DFT results

Compound	Symmetry	System	Theory	Density of states within about 0.2 eV of the Fermi level [states/eV per atom]
Ag5Al2	R-3m	(10-11) surface, 12.5 Å film	N12	0.316
W3RuIr2	P4/mmm	(101) surface, 8.0 Å film	vdW-DF-C09	0.928